the reaction Ir(MeCp)(chd)* → Ir(cyclo[C(CH2)CHCHCHCH])(chd)* + H* on Ir(211) precovered with 7.7 O per nm², 1.82 nm² cell, chd: 1,3-cyclohexadiene / rev-vdW-DF2 / d(C–H) at the transition state for the bond being cleaved 1.47 Å / imaginary frequency of the transition state (magnitude, rigid slab) 679 1/cm / q_Bader(ads) at the TS 0.52 e / ZPE correction to the forward barrier -0.14 eV